Within r²SCAN+rVV10, TlInBiH [P3m1] is found to have a density of 8.436 g cm⁻³, a ⟨d$_{NN}$⟩ of 2.333 Å, a unit-cell edge length a of 4.726 Å, a c lattice constant of 5.385 Å and a ⟨d⟩ from the Tl site to its 3 NNs of 2.747 Å.

monoclinic Na$_2$Te$_5$ [C2/m] was studied in HSE06, where its density equals 4.771 g cm⁻³, its ⟨d$_{NN}$⟩ equals 2.952 Å, its unit-cell edge length a equals 10.03 Å, its lattice constant b equals 8.789 Å, its c lattice constant equals 5.829 Å and its lattice angle β of the conventional cell equals 112.1 degrees.